{"compound": "CaRuO₄", "space_group": "I4₁/a, tetragonal", "system": "(001) biaxial strain, ε_∥ = +1%, ε_⊥ = 0", "method": "hybrid DFT (HSE06)", "remark": "without LO-TO splitting", "highest-frequency Γ mode without LO–TO splitting [cm-1]": 869}